Computed values

[HSE06] MgCaBaSbP in #36, Ni dopant on a Mg site: trap level E_t − E_v (0/-) = 0.60 eV, trap depth E_c − E_t (0/-) = 0.70 eV
[r2SCAN] B1 ZnO, (210) slab, terminated by a half layer of ZnO, with ZnO beneath: offset of occupied surface levels above the VB edge = 0.17 eV, onset of empty surface states below the bulk CB edge = 0.26 eV, average surface stress (f_xx + f_yy)/2 (positive in tension) = 2.2 N/m
[HSE06] CsLiHgTe₂ (cesium lithium mercury telluride) in #119, missing Hg atom (remark: further charges may be stable): trap level E_t − E_v (2+/0) = 0.27 eV, trap depth E_c − E_t (2+/0) = 1.23 eV, trap level E_t − E_v (0/2-) = 0.74 eV, trap depth E_c − E_t (0/2-) = 0.76 eV
[HSE06] melilite-type CoSr₂Ge₂O₇, (110) slab, Sr-terminated, with 2 O beneath, from the bulk band edges: valence band maximum below the vacuum level = 4.95 eV
[r²SCAN+rVV10 with HSE06 band edges] C₄H₄BrN₂NaO₃ in #15, missing O atom, site 8f at 0.15 0.12 0.37 (remark: further charges may be stable): trap level E_t − E_v (+/0) = 0.34 eV, trap depth E_c − E_t (+/0) = 4.13 eV
[r2SCAN] TiFe in Pm-3m, (110) surface, ending in TiFe over TiFe: surface energy γ = 2.95 J/m²
[r²SCAN with HSE06 band edges] HfV2O7 in Pa-3, interstitial Hf (remark: further charges may be stable): zero-phonon transition energy for hole capture by the q = +3 defect = 2.33 eV, relaxation energy for hole capture in charge state +3 = 0.82 eV, average phonon energy for hole capture in charge state +3 = 87 meV, lower limit of the Huang-Rhys parameter for hole capture at q = +3 = 9.4, classical barrier for nonradiative hole capture in charge state +3 = 0.70 eV, photoluminescence peak energy for radiative recombination of a valence-band hole with the defect in charge state +3 = 1.51 eV
[HSE06] NaLaNiWO6 in P21/m, (010) surface, ending in half a plane of O over NaLaNiWO2, from the bulk band edges: E_vac − E_CBM = 2.87 eV
[r²SCAN with HSE06 band edges] chalcopyrite AgInS2 in I-42d, In on S's site, in the growth that favours it most (remark: further charges may be stable): energy of defect formation with the Fermi level at the gap centre = 2.59 eV
[r²SCAN+rVV10] La2S3 in Pnma, (201) surface, ending in La (out of LaS) over half a plane of S, S (out of LaS), S, La (out of LaS), S, half a plane of S, S (out of LaS) and 4 La: average surface stress (f_xx + f_yy)/2 (positive in tension) = 0.5 N/m
[r²SCAN with HSE06 band edges] 24R-SiC, Al dopant on a Si site, site 3a at 0 0 0.71 (remark: further charges may be stable): trap level E_t − E_v (0/-) = 0.53 eV, trap depth E_c − E_t (0/-) = 2.08 eV; vs measured: SiC (6H, P63mc): defect level above the valence band 240 meV (for Al, shallow acceptor); SiC (phase not stated): defect level above the valence band 200 meV (for Al, acceptor, Al on Si site, approximate)
[HSE06] ordered Hg₀.₂₅Cd₀.₇₅Te in #115, (114) slab, HgCd₃Te₄-terminated, with HgCd₃Te₄ beneath, from the bulk band edges: E_vac − E_CBM = 4.49 eV